Calculated properties

Crystal; Symmetry; System; Theory; Remark; Result
CdPb3Te4; #65; substitutional Li on the Pb site (site 2 of 2), 1 of 12 replaced; optB88-vdW; doubtful: it includes the strain energy of another functional's geometry; energy of substitution -0.20 eV
Al2Ga3PSb4; #160; (11-20) slab, 8.5-Å-thick slab; DFT-r2SCAN; -; calculated bandgap energy 1.06 eV
ZnRh3Ca2; #166; neutral Ca vacancy defect, 24-site supercell, all Δμ = 0 relative to the elemental phases; DFT-r2SCAN; -; defect formation enthalpy ΔHf 2.69 eV
Cu4As; #87; -; DFT-PBEsol; -; bulk modulus B 143 GPa
Ni2B; #139; -; rSCAN; -; density of states within about 0.4 eV of the Fermi energy 0.396 states/eV per atom
Pt4Co; -; (10-11) surface slab, roughly 7 Å in thickness, corresponding to a {733} face of the cubic parent; DFT (LDA); -; "density of states within about 0.2 eV of the Fermi energy 1.601 states/eV per atom; spin polarisation of the electronic states near the Fermi level -15.58 %; highest spin moment of any atom 1.860 Bohr magnetons"
Hf2NiGeSi; -; (010) film, about 8 Å thick (on the ordered crystal's own axes), with Pd for the outermost Ge; DFT-PBEsol; -; "average nearest-neighbor distance 2.474 angstrom; thickness excluding van der Waals radii 6.119 angstrom; nearest-neighbor distance between a substituted site and the rest of the film 2.589 angstrom"
BiUTe; #129; -; DFT-r2SCAN; -; "density of states within about 0.4 eV of the Fermi energy 0.907 states/eV per atom; spin polarisation of the electronic states near the Fermi level 77.15 %; highest spin moment of any atom 2.691 Bohr magnetons"
Sn2Zn2La3; #71; -; DFT-r2SCAN; -; density of states within about 0.4 eV of the Fermi energy 0.765 states/eV per atom
LaYO2; R-3m; -; MACE-MPA-0 (machine-learned potential); -; enthalpy of formation -3.01 eV per atom
AgCuPt2Mn4; #21; -; optB86b-vdW; "not the ground state; doubtful: it includes the strain energy of another functional's geometry"; enthalpy of formation 0.05 eV per atom
Zn2Ni5As; #139; (100) slab, 9.0-Å-thick slab; DFT-PBEsol; -; density of states within about 0.2 eV of the Fermi energy 0.863 states/eV per atom